With r2SCAN+rVV10, we obtain for PtSnSe₄ (space group C2/m, no. 12) an electron mass (along b) of 0.36 m_e, an electron mass (at 18° from a) of 0.50 m_e and an electron mass (at 18° from the normal to the ab plane) of 1.2 m_e.
Calculations on FrRbAu₂ (space group Amm2, no. 38) with r2SCAN yield an electron mass (along a) of 0.14 m_e, an electron mass (along c) of 0.22 m_e and an electron mass (along b) of 0.40 m_e.